Calculated properties

compound & space group & case & method & a [Å] & c-axis length [Å] & average bond length at the dopant site (3 nearest neighbors) [Å] & change in cell volume per atom [%] \\
\hline
Al1 H1 Sn1 Sr1 & P3m1 & Si atom occupying a Sn lattice site, 1 out of 9 & r2SCAN & 4.463 & 5.104 & 2.500 & -1.634 \\